Calculated properties

Task: estimate the r²SCAN result for the (100) RhCo surface [I41/amd, tetragonal] (7.2 Å thick film) (remark: doubtful).
Answer: vacuum work function 4.54 eV

Q: What does HSE03 give for the (110) Rh8Ni surface [I4/mmm, tetragonal] (22.5 Å thick film)?
A: The vacuum work function is 5.18 eV.